| formula | symmetry | system | method | remark | ordinary Hall coefficient for B ∥ a and ωcτ ≪ 1 at 295 K (RH < 0 for electrons) [×10⁻¹⁰ m³/C] | ordinary weak-field Hall coefficient at 295 K with the field along the c axis (negative for electron-like carriers) [×10⁻¹⁰ m³/C] | direction-averaged initial slope dρ_H/dB of the ordinary Hall resistivity at 295 K (negative if electron-like) [×10⁻¹⁰ m³/C] |
|---|---|---|---|---|---|---|---|
| rutile IrO2 | - | cell and coordinates from the r²SCAN meta-GGA | LAK + Boltzmann transport with a constant relaxation time | the same calculation in r2SCAN missed its lab check on Hall coefficients for a constant mean free path | 2.51 | -1.05 | 1.32 |
| BaTaSe3 | P63/mmc | r2SCAN structure | r²SCAN + Boltzmann transport with a constant mean free path | this method missed its lab check; without dispersion, so weakly bound layers or chains may lie too far apart; so anisotropic that a polycrystal's value can lie far from the mean | -8.82 | -61.0 | -26.2 |